DFT results

PBE run on HfTiZr2O8 (space group P-42m) (remark: doubtful) finished: hole mass (harmonic mean over directions) = 2.432 m_e
LDA run on Pb2ZrTaO6 (space group Fm-3m) finished: density of states at the Fermi level = 0.418 states/eV per atom
PET-OMat-S (machine-learned potential) run on CoPtAl2 (space group Pmc2_1) (remark: without LO-TO splitting) finished: highest zone-center phonon frequency = 349 cm⁻¹
PBEsol run on Ir3Co3Al2 (space group P-6m2) finished: net magnetic moment = 0.45 μB per atom
PBE run on MgCdZn2O4 (space group Amm2), -1.2% biaxial strain in the (001) plane finished: mean electron effective mass = 0.18 electron masses
PBE run on ZrOSe (space group F-43m) finished: volume = 17.9 Å³ per atom
PBEsol run on α-lead dioxide, +2% biaxial strain in the (100) plane, other dimensions held finished: mean distance to the nearest neighbour = 2.173 Å, shortest distance from Pb to its first shell of neighbours = 2.173 Å, longest distance from Pb to its first shell of neighbours = 2.252 Å
PBE run on ordered PtGe0.25Si0.75 (space group Pm) finished: density of states within about 0.2 eV of the Fermi level = 0.234 states/eV per atom
SevenNet-0 (machine-learned potential) run on Mg4GeHfO8 (space group P3m1) finished: shear modulus (Hill average) = 18.31 GPa, Young's modulus (Hill average) = 51.73 GPa, elastic constant C11 = 128.6 GPa, elastic constant C12 = 76.30 GPa, elastic constant C13 = 60.68 GPa, elastic constant C33 = 270.1 GPa
PBE run on ordered NaCl0.75Br0.25 (space group I4/mmm), +0.75% biaxial strain in the (100) plane finished: lattice constant c = 11.62 Å, density = 2.370 g/cm³, mean distance to the nearest neighbour = 2.856 Å, shortest distance from Cl to its first shell of neighbours = 2.815 Å, longest distance from Cl to its first shell of neighbours = 2.914 Å, strain normal to the (100) plane = -0.367 %
PBEsol run on La2Pd2Bi (space group P4/mbm) finished: density = 9.486 g/cm³, mean distance to the nearest neighbour = 2.912 Å, lattice constant a = 7.905 Å, lattice constant c = 3.920 Å, mean distance from the Bi site to its 14 nearest neighbours = 3.459 Å
PBEsol run on BiSbSTe2 (space group Pm) finished: computed smallest direct gap = 0.252 eV